Simulation summary

1. amorphous Ga-Zn-O with Ga:Zn = 5:1, O atom (neighbours Ga at 1.82 Å (which has 4 O), Ga at 1.85 Å (3 O), Ga at 1.86 Å (5 O); 2.46 Å from the defect) at an O vacancy holding one H (charge -1; as H on metal; the missing O was bonded to 3 Ga; nearest metals Ga at 1.5 Å, Ga at 1.5 Å, Ga at 1.8 Å, Ga at 3.3 Å and Ga at 3.5 Å): LAK ΔSCF on r²SCAN geometries (remark: not checked against measurements; a learned potential made the glass; metals trap two of the electrons; without the cell's charged background, about 0.2 eV higher per unit of positive charge) XPS chemical shift ΔEb of the O 1s level relative to its mean in the defect-free film -0.11 eV